Calculations on an Al atom (bonded to 4 O at 1.75 to 1.88 Å and 1 H at 1.80 Å; bonded to the added H; 2.8 Å into the amorphous Al2O3 from the electrode's outer plane) at H on O's site (1.5 Å into the amorphous Al2O3 from the electrode's outer plane) in a stack of amorphous Al2O3 between W(110) electrodes with 6.2 more O per nm² with PBEsol ΔSCF on r²SCAN geometries (remark: atoms' shifts narrowly missed their lab check; one small model of the interface; the stack has a lower, rebuilt form; includes a wider rearrangement of the stack; atoms move off their sites; the shift's zero is unsure by a few tenths of an eV; the frozen core made Al's shifts 12% off in test molecules) yield an Al 2p CLS vs. the mean BE 3–5.5 Å from the metal in defect-free a-Al$_2$O$_3$ of -0.68 eV, an Al 2p initial-state BE shift relative to the average for atoms between 3 and 5.5 Å from the metal in pristine amorphous Al$_2$O$_3$ of -0.44 eV and a final-state contribution to the Al 2p core-level shift relative to the average line 3 to 5.5 Å from the metal in defect-free amorphous Al$_2$O$_3$ of -0.24 eV.

With HSE06 ΔSCF on r²SCAN geometries, we obtain for the $\mathrm{Ta_{Hf}}$–$\mathrm{Al_{Zr}}$ pair in ordered Hf$_{0.5}$Zr$_{0.5}$O$_2$ (Pc) (polar orthorhombic phase, Hf and Zr in alternate (001) planes, charge 0, atom: Al with 6 O at 1.90 to 2.10 Å, part of the defect) (remark: such values missed their lab check, which had only other elements) an Al 2p XPS chemical shift vs. Al on the Hf site (q = -1) of 0.05 eV.

With r²SCAN ΔSCF, we obtain for Zr on Al's site next to Zr on Al's site in alpha-Al2O3 (R-3c) (charge -2, atom: Al with 6 O at 1.72 to 2.07 Å, 3.3 Å from the defect) (remark: such values missed their lab check, which had only other elements) an Al 2p XPS chemical shift relative to the defect-free host of -1.23 eV, an Al 2p initial-state CLS vs. defect-free bulk of -1.12 eV and a final-state contribution to the Al 2p core-level shift relative to the perfect crystal of -0.11 eV.

With r²SCAN ΔSCF on HSE06 geometries, we obtain for an Al atom (bonded to 1 H at 1.67 Å and 4 O at 1.82 to 1.93 Å; bonded to the added H; 2.0 Å into the amorphous Al2O3 from the interface at the Ga face (0001) of GaN) at an O vacancy with added 2 H (charge 0; 0.7 Å into the amorphous Al2O3 from the interface at the Ga face (0001) of GaN) in a stack of Al$_2$O$_3$/GaN(0001) (remark: atoms' shifts narrowly missed their lab check; one small model of the interface; the glass has partly ordered; the frozen core made Al's shifts 12% off in test molecules) an Al 2p core-level shift relative to the same atom in the defect-free structure of -0.13 eV.